Within r²SCAN, Ba2Mn2P2N (C2/m) is found to have a resistivity × MFP, worst axis of 809 ×10⁻¹⁶ Ω m². Within r²SCAN, Mg2Pd4AuTe (R-3m, rhombohedral) is found to have a ⟨q_Bader⟩(Mg) of 1.61 e, a ⟨q_Bader⟩(Pd) of -0.64 e, a ⟨q_Bader⟩(Au) of -0.61 e and a ⟨q_Bader⟩(Te) of -0.05 e. K2CaH3F (Immm, orthorhombic) was studied in r²SCAN, where its energy above the hull (EAH) equals 26 meV per atom, its atomization energy per atom equals 2.86 eV atom⁻¹ and its D_calc equals 1.72 g cm⁻³. La4Ge3S12 (R3c, rhombohedral) was studied in r²SCAN, where its m_h (∥ ab) equals 1.6 m_e and its effective hole mass along the crystallographic c axis equals 2.5 m_e. Tl2CdZnBr6 (P1, triclinic) was studied in r2SCAN+rVV10, where its V_zz(Cd) equals 10.0 ×10²¹ V/m², its Cd-site field-gradient asymmetry parameter equals 0.86, its V_zz(Zn) equals 2.64 ×10²¹ V/m², its Zn-site field-gradient asymmetry parameter equals 0.83, its magnitude of the Zn quadrupole coupling constant equals 7.78 MHz and its highest zero-field quadrupole resonance frequency of the Zn nuclei equals 2.12 MHz. Within r²SCAN, MnPtCuGa (F-43m, cubic) is found to have a L* (CIELAB colour) of 73, an a* coordinate in CIELAB color space of -1, a b* of 11 and a C*_ab of 11. Within r²SCAN, V2Mn (Cmcm, orthorhombic) is found to have a net magnetic moment μ of 0.04 μB/atom. Within r²SCAN, Pd12Au6In (R-3, rhombohedral) is found to have a V_zz(In) of -0.91 ×10²¹ V/m², an In-site field-gradient asymmetry parameter of 0.00, a magnitude of the In quadrupole coupling constant of 17.0 MHz and a highest zero-field quadrupole resonance frequency of the In nuclei of 2.83 MHz.